Calculated properties

Crystal & Symmetry & Case & Theory & d(P–O) at the defect [Å] & Interatomic distance d_B–N from the defect B, averaged over 3 adjacent N atoms [Å] \\
\hline
Si2N2O & Cmc21 & B on Si's site next to P on Si's site, charge 0, C1 symmetry & PBEsol at r2SCAN's lattice & 1.490 & 1.491 \\